First-principles data

At the DFT-PBEsol level, Sr3Au2SnPb3 in No. 8 shows an average distance between Sn and its 3 nearest neighbours of 2.939 angstrom and an average distance between Pb and its 3 nearest neighbours of 2.907 angstrom.
At the DFT-r2SCAN level, Sn2HgO2Cl2 in No. 12 shows an average distance between Sn and its 3 nearest neighbours of 2.287 angstrom.
According to rVV10, SnGe2ZnO4 in Pm has an average distance between Sn and its 3 nearest neighbours of 2.187 angstrom and an average distance between Ge and its 3 nearest neighbours of 1.978 angstrom.
At the DFT-r2SCAN level, Sn2Si7C3 in Cm shows an average distance between Sn and its 3 nearest neighbours of 2.334 angstrom.
According to DFT-PBEsol, Ba3Zn2Sn2Pb2 in Cm has an average distance between Sn and its 3 nearest neighbours of 2.801 angstrom and an average distance between Pb and its 3 nearest neighbours of 2.831 angstrom.
At the DFT-r2SCAN level, Ba8Sn3GeP8 in No. 1 shows an average distance between Sn and its 3 nearest neighbours of 2.583 angstrom.